Computed values

formula & symmetry & functional & E$_{m}$ (H_i, 3D) [eV] \\
\hline
Ruddlesden-Popper Sr2TiO4 & I4/mmm & r2SCAN (on a learned potential's structures, which DFT didn't relax again where its forces were small, with any size correction from that potential's own relaxations) & 1.015 \\